Calculations on Ta4Ge (C2, monoclinic) with r2SCAN yield a density of 15.06 g/cm³, an energy above competing phases of 82 meV/atom, a cohesive energy of 7.32 eV/atom and a states at Fermi level of 0.71 per eV per atom.

With r2SCAN, we obtain for Ni4SnAs3 (Cmcm) a bulk modulus of 142 GPa.

Calculations on BiMnLi3Te (R-3m, rhombohedral) with r2SCAN+rVV10 yield a net moment of 0.0 μB/atom.

With r2SCAN+U, we obtain for NaTi3RuV2O14 (Cm) (remark: the magnetic order is undecided) a net moment of 0.0 μB/atom.

Calculations on magnesium orthotellurate (Mg3TeO6) (R3, rhombohedral) with derived from diffusion Monte Carlo on cohesion (with LDA's fixed nodes) and from the RPA on formation and cohesion (on r2SCAN's orbitals) yield a shortfall of the RPA's cohesive energy of 0.08 eV per atom.

With r2SCAN+U, we obtain for Hf2NiSrO6 (P21, monoclinic) a volume of 12 Å³/atom.

Calculations on the W3Te(001) surface (P4/nmm, tetragonal) with r2SCAN yield a work function of 4.0 eV.

With r2SCAN, we obtain for HfAlLaCaO6 (P21, monoclinic) a net moment of 0.0 μB/atom.

With r2SCANh, we obtain for VLuO3 perovskite a density of 8.37 g/cm³ and an energy above competing phases of -25 meV/atom.

With r2SCAN, we obtain for ZnCo7 (Fm-3m, cubic) a net moment of 1.6 μB/atom.

With r2SCAN+rVV10, we obtain for lithium bismuthate (LiBiO3) (Pccn, orthorhombic) an energy of formation of -1.4 eV/atom.

With PBEsol+DMFT at 600 K, we obtain for Y3RuO7 (C2221) a magnetic ions' share of the states at the poorer edge of the gap by DMFT, taken as 0 if there is no gap or a wide band sets it of 70 %.